{"formula": "AlNi4Si3", "sg": "Pm", "xc": "r2SCAN", "net magnetic moment μ [μ_B/atom]": 0.00}